TaCu₂Zn₃ (No. 123) | DFT (PBEsol) (remark: without LO-TO splitting) | highest zone-center phonon 224 cm⁻¹
Y₃PdAl₃Si₂ (No. 189) | r2SCAN meta-GGA | volume 19.4 Å³ per atom
VSnO₄ (No. 109), (110) surface, 6.9 Å film | r2SCAN meta-GGA | surface energy 1.09 J/m²
Ti₅WRu₆ (No. 71) | HSE06 hybrid DFT | density of states within about 0.4 eV of the Fermi level 0.377 states/eV per atom
TiV₂Ru (No. 216), (110) surface, 8.5 Å film | HSE06 hybrid DFT (remark: doubtful: it includes the strain energy of another functional's geometry) | surface energy 2.60 J/m²
Cs₂OsCl₅Br (No. 107), (100) surface, 7.3 Å film | HSE12s | magnetic moment 0.22 μB per atom
HgZnTe2 (I-42d) | PET-OMat-S (machine-learned potential) | bulk modulus 37 GPa
ZrTiAs2Te2 (Imm2), (100) surface, 5.4 Å film | DFT (PBEsol) | surface energy 1.05 J/m²
Ba₂GaAl₄Si₃ (No. 115), neutral antisite gallium on the silicon sublattice (Ga_{Si}) (4-fold site), 40-atom cell | r2SCAN meta-GGA | mean outward shift of the defect site's first shell of neighbours 0.037 Å | largest shift of a host atom 0.047 Å
Au₂GaTe₃ (No. 9), substitutional iodine impurity at the tellurium site (I_{Te}) (site 3 of 3), 1 in 18 | optB88-vdW (remark: doubtful: it includes the strain energy of another functional's geometry) | substitution energy -0.65 eV
D019 Co₃Pt, (0001) surface, 4.1 Å film | HSEsol | magnetic moment 1.71 μB per atom
ZrIr₂Ni (No. 123), substitutional hafnium impurity at the zirconium site (Hf_{Zr}), 25% Hf | HSE06 hybrid DFT | density of states within about 0.4 eV of the Fermi level 0.529 states/eV per atom
Ba₂LaAu (No. 99), (110) surface, 5.5 Å film | WC | work function 1.11 eV
V8Pt (I4/mmm), (101) surface, 5.7 Å film | DFT (PBEsol) | work function 3.93 eV
CaPt₂O₄ (No. 131), neutral antisite platinum on the calcium sublattice (Pt_{Ca}), 28-atom cell | HSE06 hybrid DFT | density of states within about 0.4 eV of the Fermi level 0.356 states/eV per atom
Nb2Sn2S7Se (P3m1), neutral Nb vacancy (next to 3 S and 3 Se), 36-atom cell | r2SCAN meta-GGA | density of states within about 0.4 eV of the Fermi level 0.257 states/eV per atom